Simulation summary

SiO<sub>2</sub> (space group C2/m) by r2SCAN+D4 (remark: doubtful: it includes the strain energy of another functional's geometry) -> formation energy -3.01 eV/atom; vs measured: SiO2 (alpha quartz, P3121): formation enthalpy = -910.94 kJ/mol, or -3.1471 eV/atom
MgCdTe<sub>2</sub> (space group C2/m), (010)-oriented surface, film 10.5 angstroms in thickness by r2SCAN+D4+SOC (remark: doubtful: it includes the strain energy of another functional's geometry) -> surface energy σ 0.59 J/m^2
K<sub>4</sub>AuCuAs<sub>2</sub> (space group C2/m) by r²SCAN -> a 7.636 Å, unit cell dimension b 9.982 Å, c-axis lattice parameter 5.964 Å, calculated density 4.141 g/cm3, mean nearest-neighbour (NN) spacing 2.880 Å, lattice parameter β (conventional cell) 91.35 °
TaNb3AsP3 (space group C2) by r2SCAN+rVV10 (remark: doubtful: it includes the strain energy of another functional's geometry) -> formation energy -0.98 eV/atom
MnAu<sub>2</sub>Ag (space group I-4m2) by HSEsol -> N(E) within ~0.2 eV of E<sub>F</sub> 0.285 states/eV per atom, spin polarization around the Fermi energy -16.79 %, maximum atom-resolved spin moment 4.558 μ_B
Sn<sub>3</sub>GeSi<sub>2</sub>N<sub>8</sub> (space group R3m), neutral Si<sub>N</sub> (next to 1 Ge), 28-atom supercell, referenced to the pure elements by PBEsol+D3(BJ) (remark: doubtful: it includes the strain energy of another functional's geometry) -> formation energy 6.87 eV
IrGeP (space group Pmn21) by HSE -> mean atomic volume 15.7 A^3/atom
Sc<sub>2</sub>Rh<sub>5</sub>B<sub>2</sub>Si (space group P4/mbm), Ga<sub>B</sub>, 1 out of 8 by N12 -> N(E) within ~0.4 eV of E<sub>F</sub> 0.303 states/eV per atom
Ta (space group Im-3m), (001) surface, 4.9 Å film by GGA-PBEsol -> surface energy σ 2.75 J/m^2; vs measured: Ta (bcc, Im-3m): mean surface energy = 2.8 J/m²
CaCuO<sub>2</sub> (space group P4/mmm), Sn<sub>Cu</sub>, Sn doping level: 8.33% by r2SCAN+SOC -> N(E) within ~0.4 eV of E<sub>F</sub> 0.142 states/eV per atom
Sn<sub>2</sub>AgAu<sub>3</sub>In<sub>2</sub>Bi<sub>2</sub> (space group P3m1) by GGA-PBEsol -> N(E) within ~0.4 eV of E<sub>F</sub> 0.420 states/eV per atom
Sc2NiAl4Si2 (space group I4/mmm), (101) surface, 7.8 Å film by DFT-LDA -> work function 4.37 eV
Ti<sub>3</sub>MoRh<sub>2</sub> (space group P-3m1), Ag<sub>Rh</sub> (next to 8 Ti), 1 out of 12 by r²SCAN -> a 4.397 Å, c-axis lattice parameter 10.75 Å, mean dopant–neighbour distance over the 8 closest atoms 2.742 Å, volumetric strain based on volume per atom 0.769 %
HfZrV<sub>4</sub> (space group F-43m), neutral Vac<sub>Zr</sub>, calculated in a cell of 24 atoms by GGA-PBEsol -> N(E) within ~0.4 eV of E<sub>F</sub> 1.483 states/eV per atom
FePd9Ag2 (space group P4/mmm), neutral Pd-on-Ag antisite, 24-atom cell, from the pure elements by optPBE-vdW (remark: doubtful: it includes the strain energy of another functional's geometry) -> formation energy -0.10 eV
TiCoAl (space group Cmcm), (001)-oriented surface, film 8.0 angstroms in thickness by optB86b-vdW -> work function 4.26 eV
Ca<sub>3</sub>Ir<sub>2</sub>B (space group C2/c) by GGA-PBEsol -> formation energy -0.38 eV/atom
Rh<sub>3</sub>PtAl<sub>4</sub> (space group P4/mmm) by HSE (remark: doubtful: it includes the strain energy of another functional's geometry) -> formation energy -1.28 eV/atom
K<sub>2</sub>S<sub>3</sub> (space group Cmc2<sub>1</sub>), (100)-oriented surface, film 10.8 angstroms in thickness by DFT-LDA -> conduction band minimum below the vacuum level 3.21 eV
ZrCu<sub>2</sub>Si<sub>2</sub> (space group I4/mmm) by DFT-LDA (remark: doubtful: it includes the strain energy of another functional's geometry) -> formation energy -0.54 eV/atom
CaPd<sub>3</sub>Si<sub>2</sub> (space group Imm2), Ta<sub>Ca</sub> (site 2 of 2), 1 out of 6 by GGA-PBEsol -> substitution energy E<sub>sub</sub> 3.40 eV
ZrAg2In (space group P4mm), (110) surface, 4.5 Å film by GGA-PBEsol -> calculated band gap 0.00 eV
Pd<sub>4</sub>Cu<sub>3</sub>Sn<sub>2</sub> (space group C2/m), neutral Sn<sub>Cu</sub> (next to 8 Pd and 4 Sn), 36-atom supercell, referenced to the pure elements by HSE (remark: doubtful: it includes the strain energy of another functional's geometry) -> formation energy 0.71 eV
Ag<sub>4</sub>CuAl<sub>3</sub> (space group P2/m), (110)-oriented surface, film 7.4 angstroms in thickness by HSEsol (remark: doubtful: it includes the strain energy of another functional's geometry) -> surface energy σ 0.93 J/m^2